DFT results

reaction SbF2Cl(g) + e⁻ → SbFCl⁻(g) + F(g) by PBE0-D3(BJ)//ωB97X-D3(BJ) (remark: not checked against measurements; a ground state's spin is unsure) -> 0 K thermochemical threshold energy 3.08 eV
amorphous In-Ga-Zn-O (In:Ga:Zn = 4:2:3), Zn atom (bonded to 5 O; 3.49 Å from the defect) at interstitial H (charge -1; as H on metal; nearest metals In at 1.9 Å, In at 1.9 Å, Zn at 3.5 Å, Zn at 3.5 Å and In at 3.6 Å) by LAK on r²SCAN geometries (remark: such values missed their lab check; a learned potential made the glass; usually not the lowest form at this charge; includes a lasting rearrangement of the glass) -> ⁶⁷Zn quadrupolar coupling constant C_Q 16.4 MHz
clean ruthenium (0001) surface, reaction HfCp(NMe2)3 → C11H22HfN3* + H* (by C-H scission; HfCp(NMe2)3 = (cyclopentadienyl)tris(dimethylamido)hafnium) at a full inhibitor layer of thiophene (bound by thiophene → C4H4S*; 2.5 per nm²), 1.57 nm² surface unit cell, gas-phase pressure of 10 Pa by transition-state theory on r²SCAN+rVV10 (remark: not checked against measurements; with estimated vibrations) -> Arrhenius activation energy for reaction from the adsorbed state (250 °C) 0.48 eV, log10 of the prefactor of the reaction from the adsorbed state in s⁻¹ at 250 °C 8.4, lg(k/s⁻¹) for the reaction starting from the adsorbed state, 250 °C 3.8, log10(k_−1/s⁻¹) for the reverse step at 250 °C 12.2, log10 of the reaction probability at 250 °C -6.9
(001) twin interface in monoclinic HfO2 by r²SCAN (remark: not checked against measurements; may depend on the cell's size) -> work of separation, W_sep 2.94 J/m^2
InGaZnO4 in a low-density amorphous state at 4.75 g/cm³, In atom (bonded to 4 O; to 5 O without the defect; 3.41 Å from the defect) at an O vacancy holding two H (charge +2; as one H on metal and a hydroxyl; the missing O was bonded to 2 In, 1 Ga and 1 Zn; nearest metals Zn at 2.0 Å, Ga at 2.1 Å, In at 2.6 Å, In at 2.7 Å and Ga at 3.3 Å) by r²SCAN (remark: not checked against measurements; a learned potential made the glass; without the cell's charged background, about 0.2 eV higher per unit of positive charge; with the core hole its sign may differ) -> initial-state In 1s core-level binding energy shift relative to the In average in the defect-free film 0.30 eV, initial-state In 1s core-level binding energy shift relative to the same atom in the defect-free structure 0.74 eV
β-Si3N4(0001) with 6.0 NH2 and 6.0 NH per nm², F atom (in F5Mo; bonded to Mo; 4.0 Å above the adsorbate-free surface's top heavy atom) of reacted MoF6 (split into F5H2MoN (with NH2 from the slab, with no bond to the surface) and F (on Si)), coverage 0.67 per nm² by r²SCAN ΔSCF on r²SCAN+rVV10 geometries (remark: not checked against measurements; other products may be lower; less sure, as electrons probably drifted into a level that the hole pulls down; a charge-transfer final state, so the main line may lie higher) -> F 1s core-level shift with respect to Mo-bound F in gaseous MoF6 -4.72 eV, screening term in ΔE_B(F 1s) relative to Mo-bound F in MoF6(g) -1.49 eV
pseudomorphic Re/Ta(100), 3-layer film by r²SCAN+rVV10 -> electron work function 4.41 eV, min. distance, first deposited layer to substrate tantalum atoms 2.75 Å, Bader charge q per atom, first atomic layer -0.65 e, magnitude of the Hirshfeld spin moment per top-layer atom 0.00 μ_B, top-layer d-band center, ε_d − E_F -0.94 eV
gas-phase reaction AlMe2(hmds) → AlMe2 + hmds, hmds: bis(trimethylsilyl)amido by a collision-limit estimate on ωB97M-V//PBE0-D3(BJ) (remark: not checked against measurements) -> upper limit of log10 k∞ (k∞ in s⁻¹) at 200 °C -32.7, upper limit of log10 k∞ (k∞ in s⁻¹) at 300 °C -23.5, upper limit of log10 k∞ (k∞ in s⁻¹) at 400 °C -17.0
silicon, substitutional N dopant (N_Si), charge +1, atom: Si with 1 N at 2.02 Å and 3 Si at 2.41 Å, 2.0 Å from the defect by PBEsol ΔSCF on r²SCAN geometries (remark: such values missed their lab check; one k-point can split like atoms by about 0.3 eV; the frozen core may make Si's shifts 10 to 20% too large; less sure, as charge may have moved towards the hole) -> Si 2p binding energy shift with respect to the pristine bulk 1.31 eV
noncentrosymmetric orthorhombic Pca2₁ polymorph of Hf0.5Zr0.5O2, (001) epitaxial film, -3% biaxial strain, alloy modeled by one Hf16Zr16O64 SQS by r²SCAN (remark: not checked against measurements) -> a-axis lattice parameter 5.109 Å, b-axis lattice parameter 4.899 Å, unit-cell parameter c 5.182 Å
hydroxylated α-Al2O3(0001), with 15.3 bridging OH per nm², reaction O-H* + Al(OiPr)3 → O-Al(OiPr)2* + iPrOH (first ligand exchange), 1.37 nm² cell by ωB97M-V//r²SCAN+rVV10 (remark: r2SCAN+rVV10 missed its lab check on barriers) -> energy barrier measured from the adsorbed state 0.46 eV, ΔE‡ measured from the infinitely separated reactants -2.62 eV
MoOCl4 [P-1] by optB88-vdW//rev-vdW-DF2 (remark: not checked against measurements; has imaginary modes) -> formation enthalpy at 298 K in the harmonic approximation, referenced to solid Mo, O2 gas at 1 bar and Cl2 gas at 1 bar -1.296 eV atom⁻¹
*SiCl3CH2CHCH2 → *SiCl2CH2CHCH2 + *Cl on CoSi2(111) (Si-terminated) by rev-vdW-DF2 -> length of the breaking Si-Cl bond in the transition state 2.34 Å, magnitude of the imaginary vibrational wavenumber at the saddle point, slab kept rigid 121 1/cm, net adsorbate charge at the transition state from Bader analysis -1.41 e, ZPVE correction to the forward barrier height -0.02 eV
quartz (silica) [P3221], P-vacancy pair (P_Si–V_O), overall spin moment 1 μB when the defect charge is 0, 0 μB when it is -1, metastable arrangement when it is -1 by r²SCAN (remark: such energies were too low in their lab check) -> vertical optical ionization energy, electron to the conduction band, initial charge state -1 2.68 eV, photon energy of vertical emission on hole capture at charge -1, if radiative 3.93 eV
intermediate in the aqueous oxidation of the Ge-Ge bond of GeH2F-GeH3 (a cluster model of germanium) by peracetic acid, 3 further explicit waters, etchant at 1 mol/L, multistep oxidation; at this point: adduct by B3LYP-D4/C-PCM -> Ge(central)–Ge(leaving) bond length 2.434 Å, germanium–oxygen distance in the new bond 2.031 Å, entering group–reaction centre–leaving group bond angle 89 degrees
clean copper (111) surface, reaction Hf(NMe2)4 → C8H23HfN4* + H* (by C-H scission; Hf(NMe2)4 = tetrakis(dimethylamido)hafnium) at a full inhibitor layer of diethyl sulfide (bound by Et2S → C4H9S* + ½ H2; 2.7 per nm²), less one molecule per cell,, 1.48 nm² surface unit cell, gas-phase pressure of 10 Pa by transition-state theory on optB88-vdW//r²SCAN+rVV10 (remark: not checked against measurements; assumes that the H is carried off; with estimated vibrations) -> log10 of the net rate per site in s⁻¹ at 150 °C, for this reaction in the absence of competing ones -6.3, log10 of the net rate per site in s⁻¹ at 250 °C, for this reaction in the absence of competing ones -6.1, log10 of the net rate per site in s⁻¹ at 350 °C, for this reaction in the absence of competing ones -6.0
CuAl [C2/m], Cu_Al-V_Al pair, unit cell angle β = 125° by r²SCAN + transition-state theory with r²SCAN vibrations (remark: this method missed its lab check on diffusion in compounds; its lowest form is Cu vacancy plus 2 × Cu on Al's site; a lower path may exist; the path runs obliquely to this direction) -> base-10 logarithm of the c-axis defect diffusivity in cm²/s at 300 °C -14.6
gas-phase reaction SiH3(NEt2) + NH3 → SiH3(NH2) + HNEt2 by transition-state theory on PBE0-D3(BJ) (remark: not checked against measurements; the barrier from the reactants' complex may be much higher) -> log10 of the rate per molecule in s⁻¹ at a co-reactant partial pressure of 100 Pa and 200 °C -9.1, log10 of the rate per molecule in s⁻¹ at a co-reactant partial pressure of 100 Pa and 300 °C -7.3, log10 of the rate per molecule in s⁻¹ at a co-reactant partial pressure of 100 Pa and 400 °C -5.9
Co(0001), with a full layer of H in fcc hollows, reaction BuSH → SBu* + H* (by S-H scission; BuSH = butanethiol), 0.84 nm² cell by optB88-vdW//r²SCAN+rVV10 (remark: not checked against measurements) -> reaction energy with the products still adsorbed, referenced to the separated reactants 0.31 eV
Ni substituting for Ti at the (011) twin boundary in C54 TiSi2, one solute atom per 1.13 nm², with a the shortest axis and c the longest by RPBE (remark: not checked against measurements) -> Rice-Wang change in work of separation per solute atom, solute at its most stable site on either fracture surface (negative if embrittling) -1.48 eV
otherwise clean Ge(001)-2×1, reaction SiH2* → SiH* + H* (decomposition of an adsorbed fragment; the group's H moves to a surface Ge atom that is bonded to its site) bridging neighbouring atoms of two dimers in one row (Ge and Sn), 2.56 nm² cell by rev-vdW-DF2//r²SCAN+rVV10 (remark: not checked against measurements; the initial surface has a lower form; the surface rearranged as it relaxed) -> E_rxn to the product, at the best site located -0.12 eV
OH-terminated amorphous Ta2O5 (4.7 OH nm⁻²), tetrakis(dimethylamido)hafnium adsorbed on a full inhibitor layer of (dimethylamino)trimethylsilane (bound by SiMe3(NMe2) + H* → SiC3H9* + C2H7N; 3.9 per nm²), 1.27 nm² surface unit cell by ωB97M-V//r²SCAN+rVV10 (remark: not checked against measurements; one patch of a glass that a learned potential made; the slab has a lower form) -> molecular E_ads, negative for exothermic adsorption -0.81 eV
ZrN [Fm-3m], interstitial F, under 1 bar each of HF and H2, if no compound forms by r²SCAN+rVV10 on rescaled r²SCAN geometries (remark: not checked against measurements) -> log₁₀ c_eq (dissolved F atoms per host atom, T = 100 °C) -38.4, log₁₀ c_eq (dissolved F atoms per host atom, T = 400 °C) -23.6, log₁₀ c_eq (dissolved F atoms per host atom, T = 800 °C) -16.7
gas-phase electron-impact dissociative ionization e + SnFBr3 → SnBr3⁺ + F + 2e by ωB97M-V//ωB97X-D3(BJ) (remark: not checked against measurements) -> 0 K thermochemical threshold energy 12.79 eV
normal spinel magnesium aluminate, Al-site Cr (Cr_Al) by DD-RSH-CAM (remark: less sure for a partly filled d or f shell; the carriers may be the host's own; a charge may not be stable; the host's gap may be too wide; this method missed its lab check) -> charge-state transition level (+1/+3) referenced to the VBM 0.41 eV, charge-state transition level (+1/+3) under the CBM 8.83 eV
near-interfacial V_O in an amorphous Al2O3/InGa3Zn2O8 bilayer, both layers amorphous, 0.4 Å into the amorphous Al2O3 from interface 2, at a site bonded to 2 Al + 1 Ga + 1 In, Fermi level at the VBM of amorphous InGa3Zn2O8, against O2 molecules by HSE (remark: one site in one model; not checked against measurements) -> E_f (q = +1) 2.67 eV
O3 on a Ge(100)-(2×1) slab whose dimer atoms each carry one H, coverage 0.78 per nm², reacted: O3H (with H from the surface, on Ge) by ωB97M-V//r²SCAN+rVV10 (remark: not checked against measurements; other products may be lower) -> E_ads for reactive adsorption from the gas phase (negative if exothermic) -3.11 eV
N at the Σ19 (116)[1-10] STGB in bcc Mo, areal solute density 1/0.61 nm⁻² by RPBE (remark: only its sign in r2SCAN was checked against measurements) -> Rice-Wang change in work of separation per solute atom, solute at its most stable site on either fracture surface (negative if embrittling) -1.04 eV
SiI3/NiSi2(111) (Si-terminated) by rev-vdW-DF2 (remark: some starts fell apart, so it may be short-lived) -> shortest bond from adsorbate Si to surface Si 2.36 Å, d(I–Si) in the adsorbate 2.49 Å
an O vacancy in amorphous In-Ga oxide (In:Ga = 2:1), 180-atom sample no. 8, Fermi level at the conduction band minimum, against ½O2 by HISS (remark: a learned potential made the glass; not checked against measurements; the highest saddle's energy is only estimated) -> formation plus migration energy for long-range diffusion, from the lowest-energy site, charge state +2 3.23 eV
Σ3 (111) symmetric tilt grain boundary about the [1-10] axis in CsCl-type RuAl, with an interstitial B, solute coverage 1.62 atoms/nm² by LAK + Landauer transport (remark: the same calculation in r2SCAN missed its lab check on pure metals' clean boundaries; the solute changed the boundary's structure; may not be converged) -> change in specific resistance relative to the clean grain boundary 0.3 fΩ m², AR 1.83 fΩ m², average electron reflection coefficient 71.7 %, area-normalised Landauer conductance, G/A 0.3914 ×10¹⁵ S/m²
•Si≡(Ge,O,Si) dangling bond near the interface of the HfO2/SiO2/Si0.75Ge0.25(001) stack with the Si0.75Ge0.25 strained to Si, 0.6 Å into the Si0.75Ge0.25 from interface 1, the upper (001) face of Si0.75Ge0.25 against SiO2, total charge +1, reaction: Si-H + H on an anion → bare Si + H2 by r²SCAN (remark: one path at one site in one model; the same calculation in HSE06 missed its lab check) -> saddle-point energy referenced to the lone neutral dangling bond, a free H2 molecule and a hole at the Si0.75Ge0.25 VBM 0.33 eV, ΔE of the final state (reference: dangling bond alone at q = 0, free H2, one hole at the Si0.75Ge0.25 VBM) 0.03 eV